Calculated properties

rock-salt NaF (Fm-3m)
functional: PBE
B0: 46 GPa
experimental value: bulk modulus 46.5 GPa (ultrasonic)

beta-InSe (P63/mmc), As substituting for Se, 1 in 16
functional: PBE+D3
remark: doubtful
net magnetic moment of the simulation cell (spin only): 0.002 μB
maximum local spin moment: 0.000 μB

Ga2TeSe (P-3m1, No. 164), ultrathin sheet, 3 ML
functional: revPBE+D3(BJ)
remark: doubtful
EA: 3.81 eV

MgCd2Zn3O6 (P3m1, No. 156), neutral Mg-on-Zn antisite defect (MgZn) (site 2 of 3), relative to the pure elements, supercell of 36 atoms
functional: PBEsol+D3(BJ)
remark: doubtful: it includes the strain energy of another functional's geometry
E_f: -2.70 eV